Computed values

| crystal | symmetry | system | functional | remark | overall reaction energy per atom removed [eV] |
|---|---|---|---|---|---|
| periodic bulk crystal of CaF2 | Fm-3m | etch reaction CaF2(s) + 2 PMe3(g) → CaF2(PMe3)2(g) | rev-vdW-DF2//r2SCAN+rVV10 | only r2SCAN+rVV10 has a lab check's verdict | 2.63 |
| amorphous ZrF4 | - | reaction Zr* + 4 F* + 2 HBr(g) → Zr vacancy + ZrF2Br2(g) + 2 HF(g) at a top Zr atom (originally bonded to 6 F), simulation cell with a 1.39 nm² cross-section parallel to the surface | rev-vdW-DF2//r2SCAN+rVV10 | r2SCAN+rVV10 missed its lab check on which materials etch; one site of one small amorphous model | 2.84 |
| Cl-terminated (-111) surface of monoclinic HfO2 with 9.2 Cl atoms per nm² | - | reaction Hf* + 4 Cl* + 2 CH3COOH(g) → Hf vacancy + HfCl2(CH3COO)2(g) + 2 HCl(g) at a top Hf atom (originally bonded to 4 O and 3 Cl), simulation cell with a 1.31 nm² cross-section parallel to the surface | ωB97M-V//r2SCAN+rVV10 | r2SCAN+rVV10 missed its lab check on which materials etch; includes the strain of a crowded layer; may include a rearrangement of the surface | 1.44 |
| ZrO2(-111) (monoclinic, fluorinated surface, 18.0 F/nm²) | - | reaction Zr* + 4 F* + 3 HNMe2(g) → Zr vacancy + ZrF(NMe2)3(g) + 3 HF(g) at a top Zr atom (originally bonded to 6 F; already out on the surface, 6.4 Å from its lattice site), for a reconstructed variant of the surface, lateral cell area 1.33 nm² | r2SCAN+rVV10 | this method missed its lab check on which materials etch; the last uptake includes an O atom's return to its site; the surface has many rebuilt forms, and lower ones may exist; the surface is metastable, as it has a lower form | 6.07 |
| unmodified β-Ga2O3(010) surface | - | reaction Ga* + 3 CH3SH(g) → Ga vacancy holding 3 H + Ga(SCH3)3(g) at a top Ga atom (originally bonded to 3 O), simulation cell with a 1.37 nm² cross-section parallel to the surface | RPBE//r2SCAN+rVV10 | r2SCAN+rVV10 missed its lab check on which materials etch; the surface is metastable, as it has a lower form | -3.17 |
| bulk CdF2 | Fm-3m | etch reaction CdF2(s) + 2 HCl(g) → CdCl2(g) + 2 HF(g) | rev-vdW-DF2//r2SCAN+rVV10 | only r2SCAN+rVV10 has a lab check's verdict | 0.98 |
| GaF3(01-12) (5-fold-coordinated site) | - | reaction Ga* + 3 F* + CO(g) → Ga vacancy + GaF3(CO)(g) at a top Ga atom (originally bonded to 5 F), simulation cell with a 2.01 nm² cross-section parallel to the surface | ωB97M-V//r2SCAN+rVV10 | not checked against measurements | 4.04 |
| bulk AlF3 | R-3c | etch reaction AlF3(s) + 3 CH3COOH(g) → Al(CH3COO)3(g) + 3 HF(g) | RPBE//r2SCAN+rVV10 | only r2SCAN+rVV10 has a lab check's verdict | 1.98 |
| clean GeO2(110) (rutile) | - | reaction Ge* + 4 Hhfac(g) → Ge vacancy holding 4 H + Ge(hfac)4(g) at a top Ge atom (originally bonded to 5 O), simulation cell with a 1.43 nm² cross-section parallel to the surface | ωB97M-V//r2SCAN+rVV10 | r2SCAN+rVV10 missed its lab check on which materials etch; sensitive to the slab's thickness | -1.33 |
| ZnF2 (101) surface | - | reaction Zn* + 2 F* + Hacac(g) → Zn vacancy + ZnF(acac)(g) + HF(g) at a top Zn atom (originally bonded to 5 F), simulation cell with a 1.32 nm² cross-section parallel to the surface | rev-vdW-DF2//r2SCAN+rVV10 | r2SCAN+rVV10 missed its lab check on which materials etch | 2.61 |
| clean MgO(100) | - | reaction Mg* + 2 HCl(g) + 2 NMe3(g) → Mg vacancy holding 2 H + MgCl2(NMe3)2(g) at a top Mg atom (originally bonded to 5 O), simulation cell with a 1.41 nm² cross-section parallel to the surface | r2SCAN+rVV10 | not checked against measurements | -1.62 |
| NiF2 (110) surface | - | reaction Ni* + 2 F* + 2 HBr(g) → Ni vacancy + NiBr2(g) + 2 HF(g) at a top Ni atom (originally bonded to 5 F), simulation cell with a 1.20 nm² cross-section parallel to the surface | r2SCAN+rVV10 | this method missed its lab check on which materials etch | 4.18 |